Pb3SnSe4 (lead tin selenide) (space group Cmmm) was studied in PET-OMat-S (machine-learned potential), where its average volume per atom equals 29.5 Å³/atom. Within GFN1-xTB (tight binding), ordered W0.5Mo0.5Se2 (space group P-6m2) is found to have an average volume per atom of 19.3 Å³/atom. ordered Ta0.125Nb0.875P (space group Fmm2) was studied in DFT-PBE (remark: doubtful: it includes the strain energy of another functional's geometry), where its E_f equals -1.02 eV atom⁻¹. Within SevenNet-l3i5 (machine-learned potential), Cu2PN2Br (space group P-6m2) (remark: doubtful: it relaxed to a cell whose proportions differ from the given one's by over 8%; without LO-TO splitting) is found to have a highest-frequency Γ mode without LO–TO splitting of 871 1/cm. Within GFN1-xTB (tight binding), ordered In0.25Ga0.5Al0.25P (space group Cm) (+4.5% shear strain between [010] and [001]) is found to have a strain energy per atom of 5.139 meV/atom and a shear stress component of 1.602 GPa. Within DFT-r2SCAN, B2 LuMg is found to have a N(E) within ~0.2 eV of EF of 0.953 states/eV per atom and a mean magnitude of the group velocity on the Fermi surface of 4.543 10⁵ m/s. WC-type NbN (space group P-6m2) (at 12 GPa) was studied in DFT-PBE, where its N(E) within ~0.2 eV of EF equals 0.115 states/eV per atom. Within revPBE, manganese telluride (MnTe) (space group P63/mmc) (at 2 GPa) (remark: doubtful) is found to have a N(E) within ~0.2 eV of EF of 0.394 states/eV per atom.